amorphous phase of In-Ga-Zn-O with 1:3:6 cation stoichiometry, O atom (bonded to 1 In and 2 Zn; 3.95 Å from the defect) at two interstitial H from a split H2 (charge 0; as one H on metal and a hydroxyl; the metals nearest to either H are Zn at 1.7 Å, Zn at 1.8 Å, Ga at 2.3 Å, Zn at 2.5 Å and In at 2.7 Å) by r2SCAN (remark: not checked against measurements; a learned potential made the glass; with the core hole its sign may differ) => O 1s XPS binding energy shift (initial-state approximation) referenced to the mean of all O sites in the defect-free film -0.06 eV, O 1s binding energy shift without final-state effects, relative to the same atom in the absence of the defect 0.10 eV
wurtzite GaN in No. 186, Mg-F pair (Mg_{Ga}–F_{i}), charge -1, spin 1/2, about Cs symmetry, nucleus: Ga with 4 N at 1.89 to 1.96 Å, 1.89 Å from the atom with the most spin by HSE06 => ⁶⁹Ga quadrupole coupling constant 18.8 MHz, asymmetry parameter of the electric-field-gradient (EFG) tensor 0.29, Voronoi spin population of the atom -0.002 electrons, net s-electron spin within the atom's projector augmented-wave sphere -0.006 electrons, local p-channel spin population (PAW-sphere projection) -0.009 electrons, d-orbital spin population in the atom's PAW sphere 0.011 electrons
MgZnO2 (Pmc21) with Nb on 12.5% of the Mg sites (2.6×10²¹ cm⁻³), ordered alloy, periodic array of neutral dopants, at the undoped r2SCAN lattice, no spin-orbit coupling by TASK on r²SCAN geometries (remark: not checked against measurements) => Fermi energy above the conduction band edge for jellium doping of the pure host to the same electron density 1.511 eV
CuI in No. 216, fully relaxed (111)[11-2] shear deformation by HSE06 on r²SCAN geometries (remark: the same calculation in r2SCAN missed its lab check; another distortion may set in much earlier) => ideal shear strength (estimated at the r2SCAN peak strain) 2.21 GPa